intermetallic RuGa<sub>2</sub> (space group Fddd, #70), external pressure of 6 GPa by HSE03 => calculated bandgap energy 0.5 eV; vs lab value: RuGa2 (Fddd) at ambient pressure: optical gap = 0.85 eV (298 K)
Mo2Co3Pt (space group P-6m2) by HSE06 => calculated bandgap energy 0.0 eV
LuGaSe<sub>2</sub> (lutetium gallium selenide) (space group Pm, #6) by WC => calculated bandgap energy 0.2 eV
Al<sub>2</sub>InNP<sub>2</sub> (space group Imm2, #44) by HSE06 => calculated bandgap energy 1.7 eV
AgRb<sub>2</sub>AsF<sub>6</sub> (space group Fm-3m, #225) by HSE06 => calculated bandgap energy 3.8 eV
tetragonal Cd₂KNaAs₂ (space group P4mm, tetragonal) by HSEsol => calculated bandgap energy 0.5 eV
RbMgAgTe<sub>2</sub> (rubidium magnesium silver telluride) (space group I-4m2, #119), +0.5% [001] uniaxial strain by GW (G0W0@HSE06) => calculated bandgap energy 2.8 eV
intermetallic Ta<sub>3</sub>In (space group Pm-3n, #223) by HSE06 => calculated bandgap energy 0.0 eV
Ag2CaO4 (space group I41/a) by r2SCAN+D3(BJ)-ATM => calculated bandgap energy 1.3 eV
Sn<sub>3</sub>TiS<sub>6</sub>Se<sub>2</sub> (space group C2/m, #12) by HSE06 => calculated bandgap energy 1.1 eV
BaCaN<sub>4</sub> (barium calcium nitride) (space group C2, #5), ε<sub>biax</sub> = -3% in the (001) plane by MS-PBEl => calculated bandgap energy 0.0 eV
NbTiWSi6 (space group P2) by HSE06 => calculated bandgap energy 0.0 eV